{"compound": "adsorbate-free Ru (0001) facet", "system": "F atom (in F5W; bonded to W) of the adsorbed product of the step WF6 → WF5* + F*, adsorption density 0.99 nm⁻²", "method": "r2SCAN+rVV10", "remark": "the product may have lower forms", "F-W bond distance [angstrom]": 1.85, "Δz above the uppermost heavy atom of the adsorbate-free surface [angstrom]": 3.5}
{"compound": "TiN(100) (clean surface)", "system": "F atom (bonded to W; one of 2 alike) of intact adsorbed WF6, adsorption density 0.86 nm⁻²", "method": "r2SCAN+rVV10", "F-W bond distance [angstrom]": 1.89, "Δz above the uppermost heavy atom of the adsorbate-free surface [angstrom]": 3.9}
{"compound": "pristine β-Si3N4(0001)", "system": "F atom (in F4W; bonded to W; one of 3 alike) of reacted WF6 (split into F4W (on N and Si) and 2 × F (on Si)), adsorption density 0.67 nm⁻²", "method": "r2SCAN+rVV10", "remark": "the surface is metastable, as it has a lower form; other products may be lower", "F-W bond distance [angstrom]": 1.82, "Δz above the uppermost heavy atom of the adsorbate-free surface [angstrom]": 2.4}
{"compound": "a-Al2O3 with F coverage of 7.2 nm⁻²", "system": "F atom (bonded to W; one of 3 alike) of intact adsorbed WF6, adsorption density 0.90 nm⁻²", "method": "r2SCAN+rVV10", "remark": "one small patch, and a learned potential made the glass; the surface is metastable, as it has a lower form; a bond of the surface opens", "F-W bond distance [angstrom]": 1.83, "Δz above the uppermost heavy atom of the adsorbate-free surface [angstrom]": 1.5}
{"compound": "silanol-terminated SiO2 (α-cristobalite, (101) face) with 4.9 single ≡Si–OH sites per nm²", "system": "F atom (in F4HOW; bonded to W; one of 4 alike) of the adsorbed product of the step O-WF5* + H2O → O-WF4(OH)* + HF (earlier: WF6 binds at O-H and loses F as HF), adsorption density 0.61 nm⁻²", "method": "r2SCAN+rVV10", "remark": "the product may have lower forms", "F-W bond distance [angstrom]": 1.85, "Δz above the uppermost heavy atom of the adsorbate-free surface [angstrom]": 3.5}
{"compound": "am-InGaZnO4 with a surface OH concentration of 6.9 per nm²", "system": "F atom (in F4HOW; bonded to W; accepting an H bond from O; one of 4 alike) of the adsorbed product of the step O-WF5* + H2O → O-WF4(OH)* + HF (earlier: WF6 binds at O-H and loses F as HF), adsorption density 0.86 nm⁻²", "method": "r2SCAN+rVV10", "remark": "one small patch, and a learned potential made the glass; the surface is metastable, as it has a lower form; the product may have lower forms", "F-W bond distance [angstrom]": 1.90, "H···acceptor distance of the hydrogen bond accepted from O [angstrom]": 1.93, "Δz above the uppermost heavy atom of the adsorbate-free surface [angstrom]": 0.6}